crystal & symmetry & case & theory & remark & result \\
\hline
Al$_4$As$_8$Ga$_3$In & C2 & - & DD-RSH-CAM & - & calculated largest energy gap near the Fermi level 1.645 eV; calculated energy of the lowest unoccupied state relative to the highest occupied state 1.645 eV \\
InLa$_2$Pt$_4$Si$_3$ & C222 & Zn incorporated on the Si sublattice (4-fold site), substituted fraction x = 1/9 & r2SCAN meta-GGA & - & near-Fermi-level density of states (DOS, window half-width ≈ 0.4 eV) 0.496 states/eV per atom \\
O$_3$Sr$_2$Zn & Immm & neutral vacant O site (next to 2 Zn), 30-atom cell, μ$_i$ = μ$_i$(pure element) & r²SCAN+rVV10 & doubtful: it includes the strain energy of another functional's geometry & formation energy 4.8 eV \\
Co$_2$Cu$_3$Ni$_2$ & R3m & Fe incorporated on the Ni sublattice (site 1 of 2), 25% Fe doping & r2SCAN meta-GGA & - & near-Fermi-level density of states (DOS, window half-width ≈ 0.4 eV) 0.679 states/eV per atom; spin polarization P close to the Fermi level -57.98 %; net spin magnetic moment per cell 11.88 μB; maximum atom-resolved spin moment 2.867 μB \\
YCo2Ge2 & P4/nmm & (100) surface, 4.0 Å film & HSEsol & - & calculated band-gap energy 0.0 eV \\
LaPt2Ge & Pnma & (100) surface, 3.8 Å film & HSE06 hybrid DFT & doubtful & near-Fermi-level density of states (DOS, window half-width ≈ 0.2 eV) 0.456 states/eV per atom \\
Al$_3$NbPd$_{12}$ & P4/mmm & - & SevenNet-0 (machine-learned potential) & - & formation energy -0.6 eV/atom \\
Au$_2$Ni & C2/m & - & EAM (force field) & without LO-TO splitting & highest optical phonon frequency at Γ 213 cm^-1 \\
GaIn$_3$N$_6$Sc$_2$ & C2/m & - & PET-OMAD-S (machine-learned potential) & - & lowest zone-centre optic mode frequency (negative when imaginary) -64.97 cm^-1 \\
LaNi2Ga & - & (10-10) film, about 11 Å thick (on the ordered crystal's own axes), with Lu for the outermost La & r2SCAN meta-GGA & - & near-Fermi-level density of states (DOS, window half-width ≈ 0.2 eV) 0.735 states/eV per atom \\
Pt$_5$Ru (1 1 0) & P4/mmm & film 5.8 angstroms in thickness & r2SCAN meta-GGA & - & E$_{surf}$ 2.3 J/m^2 \\
monoclinic magnesium tungstate & - & Ni incorporated on the Mg sublattice, substituted fraction x = 1/8 & r²SCAN+rVV10 & - & net spin magnetic moment per cell 2 μB; maximum atom-resolved spin moment 1.677 μB \\